Simulation summary

Ti6ZnSb2 (titanium zinc antimonide) [P-62m, #189]; PBEsol; enthalpy of formation: -0.4 eV per atom
Y2ScInN4 (yttrium scandium indium nitride) [Cmmm, #65], -2.4% biaxial strain in the (001) plane; LAK; calculated E_g^dir: 1.413 eV
2-MnP4, +1% biaxial strain in the (010) plane; HSE06; softest optical mode frequency at q = 0 (negative if unstable): 176.1 cm^-1
CoPdP (cobalt palladium phosphide) [P4/nmm, #129]; WC; enthalpy of formation: -0.7 eV per atom
GaAl2As2Sb [I-4m2, #119], at 1.5 GPa; PBEsol (remark: without LO-TO splitting); ω_max(Γ): 373 cm^-1
Li-Au-Al compound LiAu5Al [P4/mmm, #123]; PET-OMat-S (machine-learned potential) (remark: without LO-TO splitting); ω_max(Γ): 298 cm^-1
TiV3CN3 [Pm-3m, #221]; HSE06; enthalpy of formation: -1.1 eV per atom
V-Ag compound V3Ag [Pm-3n, #223]; PBEsol; ρ_calc: 7.785 g cm⁻³; mean nearest-neighbor separation: 2.475 Å; unit-cell parameter a: 4.809 Å; mean distance between the silver site and the 12 closest atoms: 2.688 Å
VGe (vanadium germanide) [Cm, #8], at 3 GPa; LDA; calculated E_gap: 0.0 eV
Sc4In2N (scandium indium nitride) [I4/mmm, #139]; PBEsol; softest optical mode frequency at q = 0 (negative if unstable): 90.29 cm^-1
In-Ni compound In3Ni2 [Immm, #71]; r2SCAN (remark: without LO-TO splitting); ω_max(Γ): 227 cm^-1
Ta-Mo-Co compound Ta2MoCo [P4/mmm, #123]; PBEsol; softest optical mode frequency at q = 0 (negative if unstable): 88.27 cm^-1